Simulation summary

When the neutral H_i defect in cubic In3BN4 (P-43m) (64-site supercell) is calculated with PBEsol, the density of states within about 0.4 eV of the Fermi level is 0.104 states/eV per atom.
We ran MACE-MPA-0 (machine-learned potential) on the neutral V_Rh defect (next to 7 Pt, 4 Rh and 1 Ta) in orthorhombic TaRh6Pt5 (Cmmm) (36-atom host supercell, chemical potentials taken from the elemental phases) and found that its formation energy is 1.52 eV.
When the (001) surface of PtSbAs (P213) (9.3 Å film) is calculated with PET-MAD-S 1.6 (machine-learned potential), the surface energy is 1.00 J/m2.
When the (001) orthorhombic Mn5Ga6 surface (Immm) (5.9 Å slab) is calculated with HSE12 (remark: doubtful), the spin polarisation near the Fermi level is -19.82 %.
We ran PBEsol on monoclinic LiCu2TaSe2S2 (P2) and found that its static dielectric constant is 6.0.
When the neutral V_W defect (site 3 of 3) in monoclinic TaW5 (C2/m) (36-atom supercell, Ta-rich conditions) is calculated with PBEsol, the formation energy is 4.08 eV.
When the (10-10) trigonal Ti3MoAl2 surface (P-3m1) (7.7 Å slab) is calculated with MACE-MPA-0 (machine-learned potential), the surface energy is 1.97 J/m2.
We ran optPBE-vdW on monoclinic Mo4AsP3 (Pm) and found that its density of states within about 0.4 eV of the Fermi level is 0.644 states/eV per atom and its energy of mixing from MoAs and MoP in the Pnma structure is 9.055 meV/atom.
We ran HSE06 on the In_Sb defect (site 2 of 3) in hexagonal Sb2Te (P-3m1) (site fraction 1/24) (remark: doubtful: it includes the strain energy of another functional's geometry) and found that its substitution energy is -0.59 eV.
When the Pb_Tl defect (next to 3 S) in monoclinic Tl3SCl (C2/m) (site fraction 1/18) is calculated with rMS-RPBEl (remark: doubtful: it includes the strain energy of another functional's geometry), the substitution energy is 0.40 eV.
We ran optB86b-vdW on Zn substituting for In (site 1 of 3) in YSc2In3N6 (Pmm2) (1 in 6) (remark: doubtful: it includes the strain energy of another functional's geometry) and found that its substitution energy is 1.02 eV.
We ran OFR2 on tetragonal TaNi6Ga (P4/mmm) and found that its density of states within about 0.4 eV of the Fermi level is 0.441 states/eV per atom.
When Ba2Au4Ga3Sb (C222) is calculated with TM, the density of states within about 0.4 eV of the Fermi level is 0.496 states/eV per atom.
When Al substituting for B in β-WB (Cmcm) (1 in 14) is calculated with r2SCAN+SOC (remark: doubtful: it includes the strain energy of another functional's geometry), the substitution energy is 2.88 eV.
We ran PBEsol on the neutral Fe_Co defect (site 2 of 2) in rhombohedral Fe4Co3Ni (R-3m) (32-atom host supercell, chemical potentials taken from the elemental phases) and found that its formation energy is -0.01 eV.
We ran PBEsol on the neutral Pt_Ga defect (site 1 of 3) in tetragonal Sr2PtPd3Ga4 (P-4m2) (30-atom host supercell, chemical potentials taken from the elemental phases) and found that its formation energy is 0.52 eV.
We ran HSE06 on the Cl_Te defect in monoclinic Cu2HgGeSe2Te2 (C2) (site fraction 1/8) and found that its density of states within about 0.4 eV of the Fermi level is 0.092 states/eV per atom.
When the (110) surface of AgBiF4 (I41md) (10.8 Å film) is calculated with HISS+SOC (remark: doubtful: it includes the strain energy of another functional's geometry), the surface energy is 0.14 J/m2.
When tetragonal Sn7C (P-4m2) is calculated with r2SCAN, the density of states within about 0.4 eV of the Fermi level is 0.244 states/eV per atom.
When tetragonal TiWCr2N2 (P4mm) is calculated with r2SCAN+rVV10, the volume is 10.3 Å³/atom.
We ran HSE06 on the (11-20) surface of CoAuIn (P3m1) (6.7 Å film) and found that its work function is 4.40 eV.
We ran r2SCAN+rVV10 on the (110) orthorhombic Ni3Sn2Sb surface (Cmcm) (17.7 Å slab) and found that its work function is 4.69 eV.
When orthorhombic NiPt3Ag5 (Imm2) is calculated with HSE06, the calculated band gap is 0.00 eV.
We ran WC on Zr2Pd2Cu2GaAl (P-4m2) and found that its density of states within about 0.4 eV of the Fermi level is 0.412 states/eV per atom.